DFT results

compound & system & theory & (4+/3+) charge transition level above the VBM [eV] & (3+/2+) charge transition level above the VBM [eV] & (2+/-) charge transition level above the VBM [eV] & (-/2-) charge transition level above the VBM [eV] & (2-/3-) charge transition level above the VBM [eV] \\
\hline
baddeleyite-type hafnia & Nb-for-Hf substitution adjacent to a C-for-O substitution (Nb$_{Hf}$–C$_{O}$) & PBE0 & 2.56 & 2.93 & 3.04 & 5.36 & 5.88 \\